Calculated properties

HSE06 hybrid DFT gives B2NP [I-42d, no. 122] (-1.2% biaxial strain in the (001) plane) a computed band gap of 3.3 eV.